Calculated properties

compound & symmetry & system & functional & remark & result \\
\hline
Pb2ZrTiO6 & Pmm2 & - & vdW-DF-cx & - & atomic volume 13.6 A^3/atom \\
Mg₃Zn₅O₈ & No. 156 & P3m1 order with 25% unlike pairs & MACE-MPA-0 (machine-learned potential) & - & atomic volume 12.3 A^3/atom \\
Y₃Ni₁₃B₂ & No. 191 & +0.5% biaxial strain in the (0001) plane & CHGNet 0.3.0 (machine-learned potential) & - & elastic strain energy 0.365 meV atom⁻¹; mean in-plane normal stress in the tension-positive convention 0.916 GPa \\
ZrGeN₂ & No. 123 & - & DFT-PBE & - & lowest zone-center optical phonon frequency (negative if imaginary) -119.9 cm⁻¹ \\
Sc2GeSiO7 & Cm & - & DFT-PBEsol & doubtful & direction-averaged hole mass mh (harmonic mean) 2.940 m_0 \\
CaPbTi₂O₆ & No. 44 & - & SevenNet-0 (machine-learned potential) & - & E_f -2.74 eV/atom \\
Li2NbSbO6 & R-3 & - & HSE06@PBE & - & calculated minimum direct energy gap 4.930 eV \\
WMoO6 & Pmm2 & +1.5% biaxial strain in the (010) plane & DFT-PBE & - & atomic volume 14.8 A^3/atom \\